According to transition-state theory on rev-vdW-DF2//r²SCAN+rVV10, the reaction Hf(NMe2)4 → HfC8H24N4(H)* (in which the surface's O-H bond parts, with what it took from the surface in brackets; Hf(NMe2)4 = tetrakis(dimethylamido)hafnium) at a full inhibitor layer of HCOOH (bound by HCOOH + OH* → CHO2* + H2O; 6.7 per nm²), less one molecule per cell, on amorphous HfO₂ with 6.7×10¹⁴ OH/cm² (10 Pa gas pressure, 1.19 nm² cell) (remark: not checked against measurements; an unconfirmed saddle; one patch of a glass that a learned potential made; the product can fall back, so it assumes a further step that takes 1 s; with estimated vibrations) has a log10 of the site-normalized net reaction rate in s⁻¹ at 150 °C, with competing channels neglected of -12.7, a log10 of the site-normalized net reaction rate in s⁻¹ at 250 °C, with competing channels neglected of -14.3 and a log10 of the site-normalized net reaction rate in s⁻¹ at 350 °C, with competing channels neglected of -15.3. At the transition-state theory on r²SCAN+rVV10 level, the reaction CoCp(CO)2 → Co(C5H5)(CO)* + CO* (CoCp(CO)2 = dicarbonyl(cyclopentadienyl)cobalt) on pristine Mo(110) (10 Pa gas pressure, 1.12 nm² cell) (remark: this method missed its lab check on sticking probabilities; a structure isn't fully relaxed; the adsorbed molecule has a nearly broken bond; the product can fall back, so it assumes a further step that takes 1 s) shows a log10 of the site-normalized net reaction rate in s⁻¹ at 150 °C, with competing channels neglected of 0.6, a log10 of the site-normalized net reaction rate in s⁻¹ at 250 °C, with competing channels neglected of 0.6, a log10 of the site-normalized net reaction rate in s⁻¹ at 350 °C, with competing channels neglected of 0.7 and a log10 of the site-normalized net reaction rate in s⁻¹ at 450 °C, with competing channels neglected of 0.7.